DFT results

* CuAu-ordered silver indium disulfide: r²SCAN+rVV10 B_0 63 GPa; vs observed: AgInS2 (chalcopyrite, I-42d): bulk modulus 54.1 GPa
* NiMgHo (Cmcm, orthorhombic): r²SCAN B_0 61 GPa
* FeMn₃ (Pmmm, orthorhombic): r²SCAN B_0 83 GPa
* NiLa₂Sb₂ (P6₃/mmc, hexagonal): r²SCAN+rVV10 B_0 75 GPa
* Ti₄HfN₄ (I4/m, tetragonal): GGA-PBEsol B_0 249 GPa
* Zr₅U₃N₈ (R3̄m, rhombohedral): r²SCAN B_0 237 GPa
* H-type La2Si2O7 (P-1): r²SCAN B_0 89 GPa
* CuK₂AsSe₄ (Fddd, orthorhombic): r²SCAN B_0 16 GPa
* Y3C4 (P4/mnc): r²SCAN B_0 120 GPa
* Cd₂GeSiP₄ (I4̄, tetragonal): r²SCAN+rVV10 B_0 81 GPa
* LaPt8 (I4/mmm): r²SCAN B_0 203 GPa
* InGaTe (Cmcm): r²SCAN+rVV10 B_0 38 GPa
* AgNa₅O₄ (C2/m, monoclinic): r²SCAN B_0 57 GPa
* 1T-rhodium ditelluride: r²SCAN+rVV10 B_0 59 GPa
* Zr₂ScSb (Cmcm, orthorhombic): r²SCAN+rVV10 B_0 88 GPa
* wurtzite-derived magnesium germanium nitride: r²SCAN B_0 162 GPa
* Bi₁₆Ge₁₆RuTe₄₇ (P1, triclinic): r²SCAN+rVV10 B_0 24 GPa
* Al₂In₃Ba₃ (Cmcm, orthorhombic): r²SCAN B_0 32 GPa
* CuPd₆Sc (Fm3̄m, cubic): r²SCAN B_0 165 GPa
* Sc₃PN (Cmcm, orthorhombic): r²SCAN+rVV10 B_0 130 GPa
* anhydrous calcium sulfate (Cmcm, orthorhombic): r²SCAN B_0 47 GPa; vs observed: bulk modulus 56.1 GPa (anhydrite, adiabatic)
* Ti₂Ge (I4/mmm, tetragonal): r²SCAN B_0 130 GPa
* MoY₆O₁₂ (R3̄, rhombohedral): r²SCAN+rVV10 B_0 159 GPa
* V₄La₁₁O₂₆ (P1̄, triclinic): r²SCAN B_0 94 GPa
* Sc₂S (R3̄m, rhombohedral): r²SCAN+rVV10 B_0 78 GPa
* Sr3Ga4 (Immm): r²SCAN B_0 37 GPa
* Bi₁₀Ra₁₁ (Immm, orthorhombic): r²SCAN+rVV10 B_0 27 GPa
* ThSm₃N₄ (Cmmm, orthorhombic): r²SCAN B_0 165 GPa
* MgGeSb2 (I-42d): r²SCAN B_0 45 GPa
* AlZnPSe (R3m, rhombohedral): r²SCAN+rVV10 B_0 79 GPa
* LiZrCu4 (F-43m): r²SCAN B_0 121 GPa
* Ni₂ErB (Pnma, orthorhombic): r²SCAN B_0 164 GPa